Task: estimate the LDA result for Fe₂PtNi (Pmmm) (+2.4% uniaxial strain along [010], other dimensions held).
Answer: net spin moment 1.57 Bohr magnetons per atom

Q: What does PBEsol give for CaCoO₂ (P4/mmm) (+2% uniaxial strain along [100])?
A: The net spin moment is 0.51 Bohr magnetons per atom.

Q: What does PBEsol give for Ni2Co3Al3 (P4mm)?
A: The net spin moment is 0.42 Bohr magnetons per atom.

Task: estimate the HSE06 result for Na2NiTiO4 (P2/m).
Answer: net spin moment 0.25 Bohr magnetons per atom

Q: What does HSE06 give for a sheet of MoZrTiS6?
A: The net spin moment is 0.22 Bohr magnetons per atom.

Q: What does PBEsol give for Nb₂WVO₈ (Cmm2) (remark: not the ground state)?
A: The net spin moment is 0.19 Bohr magnetons per atom.

Q: What does optB88-vdW give for CoRu₂ (Fm3̄m)?
A: The net spin moment is 0.47 Bohr magnetons per atom.

Q: What does r2SCAN give for MgMnZnN₃ (Cc) (spins alternating (001) planes)?
A: The net spin moment is 0.00 Bohr magnetons per atom.